SiO2 on Si0.75Ge0.25(001) strained to Si, Si dangling bond (backed by two Si and one Ge, a centre of the Pb family) near the interface, 0.9 Å into the Si0.75Ge0.25 from interface 1, total charge +1, reaction: Si-H → bare Si + H on a nearby anion | r2SCAN meta-GGA (remark: one path at one site in one model; the same calculation in HSE06 missed its lab check) | E_fin relative to the neutral passivated site and a separate hole at the Si₀.₇₅Ge₀.₂₅ VBM 2.13 eV